Calculated properties

| Crystal | Symmetry | Case | Theory | Remark | Work function φ [eV] |
|---|---|---|---|---|---|
| AuZr(1 0 1) surface | P4/mmm | 9.8-Å-thick slab | DFT-LDA | - | 4.11 |
| CoAsS(0 1 0) surface | Pmn2$_{1}$ | 9.1-Å-thick slab | HSE06 hybrid DFT | - | 4.66 |
| Y$_{3}$Mg$_{2}$Ca(1 1 0) surface | P4/mmm | 5.3-Å-thick slab | SG4 | - | 3.20 |
| Mn$_{2}$NbZr(1 1 0) surface | Fm$\bar{3}$m | 6.5-Å-thick slab | r2SCAN meta-GGA | - | 4.16 |
| ZnBa(1 1 0) surface | Pm$\bar{3}$m | 11.3-Å-thick slab | vdW-DF3-opt1 | - | 2.74 |
| Au$_{8}$Sb | - | (110)-oriented film, approx. thickness 13 Å, Cu instead of the outermost Au | r2SCAN meta-GGA | - | 4.26 |
| Al$_{3}$Ag$_{5}$(1 0 0) surface | C2/m | 13.9-Å-thick slab | r2SCAN meta-GGA | - | 4.26 |
| Ru$_{5}$WSc$_{4}$(1 1 0) surface | P4/mmm | 4.4-Å-thick slab | HSE06 hybrid DFT | - | 3.89 |
| Ta2Mn3Si | P63/mmc | (10-10) surface, 12.5 Å film | HISS | doubtful | 4.53 |
| GaCu$_{2}$Hf$_{2}$(1 0 1) surface | P4/mbm | 13.2-Å-thick slab | r2SCAN+SOC | - | 3.68 |
| Mn3Co5Ni2 | P4/mmm | (110) surface, 6.9 Å film | DFT-LDA | not the ground state | 4.51 |
| Zn$_{2}$AuMn(1 0 0) surface | I$\bar{4}$m2 | 6.0-Å-thick slab | HSE12s | - | 4.24 |
| InPd$_{2}$(0 1 0) surface | Pnma | 4.2-Å-thick slab | r2SCAN meta-GGA | doubtful: the cells may differ in a second way, such as a distortion that only some of them made, so their differences needn't come from the stated change | 4.48 |
| GaIn$_{8}$Mg$_{6}$(0001) surface | R$\bar{3}$ | 12.2-Å-thick slab | r2SCAN meta-GGA | - | 3.95 |
| MnPdSrGe$_{2}$(1 0 0) surface | I$\bar{4}$m2 | 4.3-Å-thick slab | r2SCAN meta-GGA | - | 3.38 |
| Ni$_{2}$Ti(10$\bar{1}$0) surface | P6$_{3}$/mmc | 12.2-Å-thick slab | r2SCAN+rVV10 | - | 4.25 |
| InAu$_{8}$(1 0 0) surface | C2/m | 17.2-Å-thick slab | DFT (PBEsol) | - | 5.00 |
| WReS4 | Pmmn | sheet, 3 layers | vdW-DF-cx | - | 4.30 |
| Ag$_{2}$FeLa$_{5}$(0 1 0) surface | Pbam | 12.2-Å-thick slab | DFT (PBEsol) | - | 3.09 |
| ScAu | - | (110) film, about 14 Å thick, with Ti for the outermost Sc | HSE06 hybrid DFT | - | 3.78 |
| RhTaZr$_{2}$(1 1 0) surface | P4/mmm | 7.0-Å-thick slab | HSE06 hybrid DFT | - | 4.05 |
| Rh$_{5}$RuY$_{6}$(0 1 0) surface | Cmmm | 21.5-Å-thick slab | HSE06 hybrid DFT | - | 3.51 |
| CuNi$_{2}$Ti(1 1 0) surface | P4/mmm | 8.6-Å-thick slab | DFT (PBEsol) | - | 4.65 |
| YbKS$_{2}$ | - | (11$\bar{2}$0)-oriented film, approx. thickness 8 Å, Cs instead of the outermost K | DFT (PBEsol) | - | 4.16 |